Computed values

At the r2SCAN+rVV10 level, Au2(Se2)2(S2O6) in C2/m (no spin) shows a volume per atom of 18.1 Å3/atom. At the r²SCAN level, IrB in I4$_1$md shows a rigidity modulus of 74 GPa and an elastic modulus of 208 GPa. At the r2SCAN+rVV10 level, ZrYAsS$_5$ in P2$_1$ shows a formation energy from the elements of -1.42 eV/atom. At the r²SCAN level, Zn$_3$N$_2$ in R$\bar{3}$m (nonmagnetic calculation) shows a formation energy from the elements of -0.03 eV/atom. Experimentally, Zn3N2 (cubic, Ia-3) has a formation enthalpy of -22.6 kJ/mol, or -0.0468 eV/atom (298 K). According to r2SCAN+rVV10, ordered Ba$_{0.25}$Sr$_{0.75}$AgBi in P$\bar{3}$m1 has a volume per atom of 30.3 Å3/atom. At the r²SCAN level, CoSr$_5$P$_4$ in P1 (remark: the magnetic order is undecided) shows a magnetic moment of 0.08 Bohr magnetons per atom. At the r²SCAN level, MoCu$_5$O$_4$ in P$\bar{1}$ shows a crystal density of 5.92 g/cm^3, a ΔE vs. competing phases of 155 meV/atom, a cohesion energy of 4.48 eV/atom and a DOS at the Fermi level of 0.13 per eV per atom. At the HSE06+D3 level, MgCrC$_2$O$_6$ in P$\bar{1}$ shows a site magnetic moment (max.) of 3.21 μ_B, a volume magnetization μ$_{0M}$ of 0.00 T and an energy of the lowest non-ferromagnetic order relative to the ferromagnetic state of -2 meV per magnetic atom. At the r²SCAN level, ZnO in Cmcm shows a formation energy from the elements of -1.51 eV/atom. As measured, ZnO (P63mc) has a formation enthalpy of -348.28 kJ/mol (298.15 K). According to HSEsol, Cs2ErInBr6 in P21/c (remark: 4f levels left out) has a calculated minimum direct energy gap of 3.88 eV and a calculated band gap including spin-orbit coupling of 3.74 eV. According to PBEsol+DMFT at 600 K with a fixed double counting, V$_4$YS$_8$ in P6$_3$/mmc (double counting: fixed, bands: pbesol, kelvin: 600) has a magnetic-ion share of the DMFT DOS at the gap edge where that share is smaller (0 if gapless or if a wide band sets the gap) of 0.00 %. At the r²SCAN level, Mo$_2$Ti$_3$N$_5$ in R$\bar{3}$m shows a formation energy from the elements of -1.24 eV/atom. According to r2SCAN+rVV10, Sb1 Si1 Te4 in P3̄ has a formation energy from the elements of -0.09 eV/atom. According to r²SCAN, YRhB2O6 in P21/c has a calculated VBM–CBM gap of 2.07 eV. According to r2SCAN+rVV10, IrSbTe in P2$_1$3 has a volume per atom of 22.1 Å3/atom. According to r²SCAN, Heusler PbPd$_2$Sc has a bulk modulus B of 122 GPa. According to r2SCAN+U, ScCoCuF$_7$ in P$\bar{1}$ has a volume per atom of 12.1 Å3/atom. At the r2SCANh level, Cu4Fe2O5 in Pc shows a volume per atom of 13.9 Å3/atom. According to GGA-PBEsol, In$_5$Cu$_3$La$_4$ in P$\bar{6}$m2 has a volume per atom of 24.6 Å3/atom. At the r2SCAN+rVV10 level, NbRhF$_8$ in C2/m shows a magnetic moment of 0.00 Bohr magnetons per atom. At the GGA-PBEsol level, FeSi$_2$P$_3$ in Imm2 shows a crystal density of 3.29 g/cm^3, a ΔE vs. competing phases of 280 meV/atom and a DOS at the Fermi level of 0.21 per eV per atom. At the r2SCAN+rVV10 level, GeSb$_2$Se$_6$ in P2$_1$/m shows a formation energy from the elements of -0.21 eV/atom. According to r2SCAN+U, Ni$_2$Sr$_2$O$_5$ in Pbam has a rigidity modulus of 65 GPa and an elastic modulus of 165 GPa. According to r2SCAN+U, Fe3(BO3)2 in Pnnm has a magnetic moment of 0.00 Bohr magnetons per atom.